Crystal, Symmetry, Case, Method, Result, measured
AlSe, Pnnm, -, r²SCAN, minimum optical phonon frequency ω_min at the Γ point (imaginary modes negative) 57.81 cm⁻¹; mean κ_lat (T = 300 K) 8.701 W/(m K); average lattice thermal conductivity of the isotopically pure crystal at room temperature 9.053 W/(m K), -
CaIr2C2, Fddd, -, GGA-PBEsol, minimum optical phonon frequency ω_min at the Γ point (imaginary modes negative) 66.75 cm⁻¹, -
Zn2SnPbSb4, I-4, at 3 GPa, r²SCAN, minimum optical phonon frequency ω_min at the Γ point (imaginary modes negative) 35.64 cm⁻¹, -
WPtMo2S8, P-6m2, -, r2SCAN+D3(BJ), minimum optical phonon frequency ω_min at the Γ point (imaginary modes negative) 16.72 cm⁻¹, -
EuAg2Si2, I4/mmm, -, PET-OMat-S (machine-learned potential), minimum optical phonon frequency ω_min at the Γ point (imaginary modes negative) 87.86 cm⁻¹, -
SrBe2P2, P-3m1, -, r²SCAN, minimum optical phonon frequency ω_min at the Γ point (imaginary modes negative) 136.7 cm⁻¹; mean κ_lat (T = 300 K) 14.92 W/(m K); 300 K lattice thermal conductivity (LTC) transverse to the c axis 17.37 W/(m K); average lattice thermal conductivity of the isotopically pure crystal at room temperature 14.99 W/(m K), -
ordered Cs0.5K0.5NaS, P4mm, -, PET-OMat-S (machine-learned potential), minimum optical phonon frequency ω_min at the Γ point (imaginary modes negative) 66.89 cm⁻¹, -
rhombohedral LiNbO3, R3c, -1% biaxial strain parallel to (0001), r²SCAN, minimum optical phonon frequency ω_min at the Γ point (imaginary modes negative) 160.6 cm⁻¹; mean electronic dielectric constant ε∞ 4.918; static refractive index n(0) averaged over directions 2.218; birefringence (ne − no) -0.044, "unstrained LiNbO3 (R3c): electronic permittivity 4.5 (single crystal, at 1060 nm, square of refractive index at 1.06 um), refractive index 2.2 (average index), size of the birefringence 0.09 (single crystal, at 589 nm)"
TaVMoRu, F-43m, -, GGA-PBEsol, minimum optical phonon frequency ω_min at the Γ point (imaginary modes negative) 182.9 cm⁻¹; electron-phonon mass enhancement parameter λ 0.253; electronic mean free path at room temperature 14.23 nm, -
InCl2I, C2/m, -, DFT-LDA, minimum optical phonon frequency ω_min at the Γ point (imaginary modes negative) -38.84 cm⁻¹, -
Ga2InNSb2, Imm2, -, HSE, minimum optical phonon frequency ω_min at the Γ point (imaginary modes negative) 58.39 cm⁻¹, -
ZnCdSSe, Cm, at 0.5 GPa, GGA-PBEsol, minimum optical phonon frequency ω_min at the Γ point (imaginary modes negative) 39.33 cm⁻¹, -
RuSi2, I4/mcm, -, r²SCAN, minimum optical phonon frequency ω_min at the Γ point (imaginary modes negative) 59.09 cm⁻¹, -
Rb2LiRhBr6, P-3m1, +3% [11-20] uniaxial strain, GGA-PBEsol, minimum optical phonon frequency ω_min at the Γ point (imaginary modes negative) 18.45 cm⁻¹; mean electronic dielectric constant ε∞ 3.713; static refractive index n(0) averaged over directions 1.927, -
Ti2Mo, I4/mmm, -, PET-OMat-S (machine-learned potential), minimum optical phonon frequency ω_min at the Γ point (imaginary modes negative) 161.2 cm⁻¹, -
full-Heusler FeCo2Ga, -, -, PET-OMat-S (machine-learned potential), minimum optical phonon frequency ω_min at the Γ point (imaginary modes negative) 209.0 cm⁻¹, -
HfAu2Cu, P4/mmm, lattice fixed to that of TaAu2Cu, PET-OMat-S (machine-learned potential), minimum optical phonon frequency ω_min at the Γ point (imaginary modes negative) 76.81 cm⁻¹, -
Rb2CrCl4, I4/mmm, -, r²SCAN, minimum optical phonon frequency ω_min at the Γ point (imaginary modes negative) 56.03 cm⁻¹, -
MgPb5, P-62m, -, r²SCAN, minimum optical phonon frequency ω_min at the Γ point (imaginary modes negative) 17.82 cm⁻¹, -
1T-VS2, -, shear strain of +3.38% between the [11-20] and [0001] directions, rVV10, minimum optical phonon frequency ω_min at the Γ point (imaginary modes negative) 172.9 cm⁻¹, -
Ga2AlSb3, C2221, -, GGA-PBEsol, minimum optical phonon frequency ω_min at the Γ point (imaginary modes negative) 50.33 cm⁻¹; mean κ_lat (T = 300 K) 28.33 W/(m K); average lattice thermal conductivity of the isotopically pure crystal at room temperature 28.92 W/(m K), -
ordered InGaS2.5Se0.5, C2, -3% [100] uniaxial strain, MACE-MPA-0 (machine-learned potential), minimum optical phonon frequency ω_min at the Γ point (imaginary modes negative) 43.06 cm⁻¹, -
MnPbO3, R-3, -, MACE-MPA-0 (machine-learned potential), minimum optical phonon frequency ω_min at the Γ point (imaginary modes negative) 71.47 cm⁻¹, -
Hf6CNO, P312, "under uniaxial strain of -4.5% in the [1-100] direction, other dimensions fixed", GGA-PBEsol, minimum optical phonon frequency ω_min at the Γ point (imaginary modes negative) 90.29 cm⁻¹, -
zircon-type ScVO4, -, external pressure of 2 GPa, HISS, minimum optical phonon frequency ω_min at the Γ point (imaginary modes negative) 112.3 cm⁻¹, -
Cu2CdSiTe3Se, Cm, -, GGA-PBEsol, minimum optical phonon frequency ω_min at the Γ point (imaginary modes negative) 41.98 cm⁻¹, -
RuLiZn2, P4/mmm, -, r²SCAN, minimum optical phonon frequency ω_min at the Γ point (imaginary modes negative) 116.8 cm⁻¹; phonon contribution to the basal-plane electrical resistivity at room temperature 5.955 μΩ·cm; phonon resistivity ρph parallel to c at room temperature 10.92 μΩ·cm; electron-phonon mass enhancement parameter λ 0.197; electronic mean free path at room temperature 16.56 nm, -
Hf2S, P63/mmc, -1.5% biaxial strain parallel to (0001), GGA-PBEsol, minimum optical phonon frequency ω_min at the Γ point (imaginary modes negative) 73.58 cm⁻¹, -
SnCGeSi5, Pmm2, shear strain of +4.5% between the [001] and [010] directions, GGA-PBEsol, minimum optical phonon frequency ω_min at the Γ point (imaginary modes negative) 65.74 cm⁻¹, -
LaSF, P63/mmc, -, r²SCAN, minimum optical phonon frequency ω_min at the Γ point (imaginary modes negative) 80.54 cm⁻¹; mean κ_lat (T = 300 K) 4.383 W/(m K); 300 K lattice thermal conductivity (LTC) transverse to the c axis 4.762 W/(m K); lattice thermal conductivity parallel to c (300 K) 3.624 W/(m K); average lattice thermal conductivity of the isotopically pure crystal at room temperature 4.388 W/(m K), -
Ti3Zn2Ga, P4/mmm, -1.5% biaxial strain parallel to (001), GGA-PBEsol, minimum optical phonon frequency ω_min at the Γ point (imaginary modes negative) 106.9 cm⁻¹, -
MgCdZn4S6, Pmm2, -, GGA-PBEsol, minimum optical phonon frequency ω_min at the Γ point (imaginary modes negative) 44.54 cm⁻¹; mean electronic dielectric constant ε∞ 5.778; mean κ_lat (T = 300 K) 11.28 W/(m K); average lattice thermal conductivity of the isotopically pure crystal at room temperature 11.81 W/(m K); static refractive index n(0) averaged over directions 2.404, -